Computed values

P substituting for Al at the coincidence θ-CuAl₂–TaN interface (Al-terminated CuAl₂(001), Ta-terminated WC-type TaN(0001)), area per solute 1.08 nm², supercell with 3:15 surface cells, rotation angle 15°, in-plane strains in TaN of 0.1% and -3.7%
functional: DFT-PBEsol
remark: the same calculation in r2SCAN missed its lab check; an idealized interface, with no sites tried inside the TaN; may depend strongly on the coverage; the conductor would break within itself first; the fracture surfaces are metastable
Rice-Wang change in the work of separation per solute atom (negative if embrittling) (solute on the TaN fracture surface): -1.73 eV

the aqueous cleavage of the B-O bond of [BF3-OSiH3]⁻ (a cluster model of borosilicate glass) by water (helped by H3PO4), 3 further explicit waters, etchant at 1 mol/L, an alternative to the lowest path found, dissociative path
functional: ωB97M-V/SMD//B3LYP-D4
remark: this method missed its lab check; rough, as a constrained structure stands in for a saddle
Gibbs energy barrier at 25 °C (largest rise from the reactants or any minimum reached first): 133.7 kJ/mol